crystal; space group; case; functional; remark; result; expt.
Sc₂N; P6₃mc, hexagonal; -; r2SCAN; -; lowest optical phonon at the zone centre (negative if imaginary) 57.63 cm⁻¹; -
LiBa₂; I4/mcm, tetragonal; -; PET-MAD-S 1.6 (machine-learned potential); without LO-TO splitting; highest zone-center phonon frequency 212 cm-1; -
HgK₂Br₃Cl; Cm, monoclinic; -; LDA; doubtful: it relaxed to a cell whose proportions differ from the given one's by over 8%; hole mass (harmonic mean over directions) 0.824 m_e; -
Ba3Sc2ZrSO8; C2/m; -; PBEsol; -; volume 15 Å³/atom; -
monoclinic wolframite-type CuWO4; P2/c; -; LDA; "not the ground state; doubtful: it includes the strain energy of another functional's geometry"; formation energy -1.9 eV/atom; CuWO4 (P-1): formation enthalpy -1105 kJ/mol (298 K)
Zn₆Ir; Fm3̄m, cubic; -; PBEsol; without LO-TO splitting; highest zone-center phonon frequency 252 cm-1; -
Cu₂Ti; Fd3̄m, cubic; -; r2SCAN; -; "density 7.178 g/cm³; mean distance to the nearest neighbour 2.567 Å; lattice constant a 6.867 Å; shortest distance from Cu to another atom 2.428 Å"; -
Bi4SeTe5; R-3m; +1.6% uniaxial strain along [1-100]; rVV10; without LO-TO splitting; highest zone-center phonon frequency 138 cm-1; -
magnesium orthostannate; Pbam, orthorhombic; -; PET-OMat-S (machine-learned potential); -; "mean lattice thermal conductivity at 300 K 6.878 W/(m K); mean lattice thermal conductivity at 300 K with a single isotope of each element 6.984 W/(m K)"; -
Pb3SnO6; R-3; -; MACE-MPA-0 (machine-learned potential); -; "shear modulus (Hill average) 48.90 GPa; Young's modulus (Hill average) 124.9 GPa; elastic constant C11 180.1 GPa; elastic constant C12 83.42 GPa; elastic constant C13 46.28 GPa; elastic constant C33 143.0 GPa"; -
Zn₅CaAs₄; P3̄m1, trigonal; -; PBEsol; -; "density of states within about 0.2 eV of the Fermi level 0.155 states/eV per atom; elastic constant C11 111.4 GPa; elastic constant C12 63.38 GPa; elastic constant C13 36.84 GPa; elastic constant C33 119.1 GPa; elastic constant C44 -1.33 GPa"; -
IrNiRu₂Sr₂As₄; C222, orthorhombic; -2.4% biaxial strain in the (010) plane; PBEsol; -; "density of states within about 0.2 eV of the Fermi level 0.502 states/eV per atom; energy relative to the unstrained cell 10.56 meV/atom; mean in-plane stress, positive in tension -3.882 GPa"; -
TiTaNbRh; F-43m; on the lattice of TiTaMoRh; PBEsol; doubtful; mean Fermi velocity 3.197 10⁵ m/s; -
Sc3Y2N5; I4/mmm; -; PET-OMAD-S (machine-learned potential); -; formation energy -1.9 eV/atom; -
TiV2Si2; P4/mbm; -; LDA; -; density of states within about 0.2 eV of the Fermi level 0.369 states/eV per atom; -
SnCdSiO₅; C2/c, monoclinic; at 16 GPa; MACE-MPA-0 (machine-learned potential); -; volume 11 Å³/atom; -
InGa3P2Sb2; P3m1; on the lattice of InAl3P2Sb2; PET-OMat-S (machine-learned potential); without LO-TO splitting; highest zone-center phonon frequency 330 cm-1; -
CuAgZr₂; P4mm, tetragonal; -; BEEF-vdW; -; volume 19 Å³/atom; -
BiMgO₃; R3̄, rhombohedral; -; r2SCAN; -; hole mass (harmonic mean over directions) 1.720 m_e; -
KLa2FeO6; R-3; -; PBEsol; -; lowest optical phonon at the zone centre (negative if imaginary) 125.5 cm⁻¹; -
Mg3Cd2O5; Immm; -; r2SCAN; -; "mean lattice thermal conductivity at 300 K 8.275 W/(m K); mean lattice thermal conductivity at 300 K with a single isotope of each element 8.399 W/(m K)"; -
AuAgTe₂; P3m1, trigonal; -; LDA; -; "density of states within about 0.2 eV of the Fermi level 0.657 states/eV per atom; mean Fermi velocity 5.837 10⁵ m/s"; -
PtPdBa₈P₂; C2/m, monoclinic; -; r2SCAN; -; "mean distance from Pt to its 6 nearest neighbours 3.164 Å; mean distance from Pd to its 6 nearest neighbours 3.198 Å"; -
ZnCd₂SeS₂; Cmc2₁, orthorhombic; -; LDA; doubtful: it includes the strain energy of another functional's geometry; formation energy -0.7 eV/atom; -
Au₅Ti; Cmmm, orthorhombic; at 20 GPa; EAM (force field); -; volume 16 Å³/atom; -
AgNi₆Sb; P6̄m2, hexagonal; -; r2SCAN; -; "density of states within about 0.2 eV of the Fermi level 1.004 states/eV per atom; spin polarisation near the Fermi level -56.82 %; largest spin moment on one atom 0.450 μB"; -
CaCuP; P63/mmc; -; HSE06; -; formation energy -1.0 eV/atom; -
BaGa; R-3m; +3% uniaxial strain along [11-20]; PBEsol; -; "energy relative to the unstrained cell 4.885 meV/atom; uniaxial stress, positive in tension 1.466 GPa"; -
niobium diphosphide; P6/mmm, hexagonal; -; r2SCAN; -; "density 5.808 g/cm³; mean distance to the nearest neighbour 2.539 Å; lattice constant a 4.156 Å; lattice constant c 2.960 Å; mean distance from the P site to its 3 nearest neighbours 2.399 Å"; NbP2 (C2/m): density 5.392 g/cm³ (X-ray)
PdCsH₃; P6₃/mmc, hexagonal; -; PBEsol; -; formation energy -0.3 eV/atom; -
AuNaRb₃ICl₂; Pm, monoclinic; +0.75% shear strain between [100] and [010]; HSE06; -; lowest optical phonon at the zone centre (negative if imaginary) 26.51 cm⁻¹; -
pyrite-type zinc peroxide; -; +3% biaxial strain in the (001) plane; r2SCAN; -; volume 10 Å³/atom; -